Calculated properties

At the DD-PBE0 level, one added water molecule (whole or as two hydroxyls) in amorphous In-Ga oxide (In:Ga = 3:1) (at a site beside a void where it rests at charge 0 as two hydroxyls, with O bonded to In at 2.17 Å, In at 2.21 Å, In at 2.23 Å, and O bonded to Ga at 1.86 Å, Ga at 2.17 Å, Fermi level at the conduction band minimum, against water vapour) (remark: a learned potential made the glass; not checked against measurements, and a related check on crystals missed; without dispersion; one site in one model) shows a formation energy (charge 0) of -0.43 eV.

According to r²SCAN, an O atom (bonded to 4 Zn; 2.98 Å from the defect) at an O vacancy holding one H (charge +1; as H on metal; the missing O was bonded to 3 In and 1 Zn; nearest metals In at 2.1 Å, In at 2.3 Å, In at 2.4 Å, Zn at 2.4 Å and Zn at 3.0 Å) in InGaZnO4 in the amorphous phase (remark: such values missed their lab check; a learned potential made the glass) has a quadrupole coupling C_Q of ¹⁷O of 3.58 MHz and a field-gradient asymmetry η of 0.17.

At the GGA-PBEsol level, a 2-atom Au cluster on Ru(0001), with a full layer of H in fcc hollows (minimum-energy configuration found, non-reacted with the surface) (remark: the same calculation in r2SCAN+rVV10 missed its lab check; rests on an intact structure that is metastable against reacting with the surface) shows a binding energy per atom against isolated adatoms (positive if bound) of 0.07 eV, an energy to detach one atom as an isolated adatom of 0.13 eV, an energy per atom relative to the bulk metal of 1.40 eV and a binding energy per atom against free atoms (positive if bound) of 2.34 eV.

At the HSE06 at r2SCAN's lattice level, the complex formed by interstitial nickel and carbon at a substitutional site in elemental silicon-I (charge state 0, Cs symmetry) (remark: further local modes may be missing) shows a mean distance from C to 4 Si neighbours (for the defect's C, 64-site cell, one k-point) of 2.011 Å.